compound; symmetry; system; method; remark; ⁶⁹Ga isotropic hyperfine coupling [MHz]; Ga-69 dipolar hyperfine constant A_dip (A∥ = A_iso + 2A_dip) [MHz]
monoclinic Ga₂O₃; -; oxygen self-interstitial adjacent to the oxygen self-interstitial, charge +1, spin 1/2, about C1 symmetry, nucleus: Ga with 6 O at 1.91 to 2.04 Å, 2.02 Å from the atom with the most spin; DD-PBE0 on HSE06 geometries; "this charge is never the stable one; the isotropic part lacks core polarization"; -30.8; 1.59
GaAs; -; carbon at an interstitial site, charge 0, spin 1, about Cs symmetry, nucleus: Ga with 4 As at 2.41 to 2.44 Å, 3.52 Å from the atom with the most spin, mean of 2 alike; HSE06 hybrid DFT; the isotropic part lacks core polarization; 60.0; 5.80
wurtzite GaN; P63mc; vacancy of Ga next to interstitial H, charge -1, spin 1/2, about C1 symmetry, nucleus: Ga with 4 N at 1.94 to 1.95 Å, 4.74 Å from the atom with the most spin; r2SCAN on HSE06 geometries; "rough, as it's sensitive to the k-mesh; the isotropic part lacks core polarization; in a test radical the isotropic part was over 25% off the all-electron value"; 4.74; 1.82
quartz (SiO₂); P3₂21; hydrogen at an interstitial site adjacent to a gallium-on-silicon substitution, charge +1, spin 1/2, about C1 symmetry, nucleus: Ga with 4 O at 1.74 to 1.92 Å, part of the defect, 1.91 Å from the atom with the most spin; HSE06 hybrid DFT; "HSE06, which gave the structure, may spread the hole too far; the isotropic part lacks core polarization"; -86.2; 1.52
zinc-blende GaP; F-43m; vacancy of P, charge +2, spin 1/2, about C3v symmetry, nucleus: Ga with 3 P at 2.31 Å, with the most spin, mean of 3 alike; PBEsol on HSE06 geometries; "this charge is never the stable one; the isotropic part lacks core polarization"; 53.8; 29.5
InGaZnO₄; P2/m; zinc on the gallium site, Ga and Zn ordered in rows, charge 0, spin 1/2, about Cs symmetry, nucleus: Ga with 5 O at 1.88 to 2.00 Å, 1.94 Å from the atom with the most spin; r2SCAN on HSE06 geometries; "the isotropic part lacks core polarization; in a test radical the isotropic part was over 25% off the all-electron value"; -60.4; 0.71
4H-SiC; P63mc; Ga on Si's site, 4H polytype, charge 0, spin 1/2, on the hexagonal site of Si, about C1 symmetry, nucleus: Ga with 4 C at 1.98 to 2.06 Å, part of the defect, 2.06 Å from the atom with the most spin; HSE06 hybrid DFT; the isotropic part lacks core polarization; -127; 24.8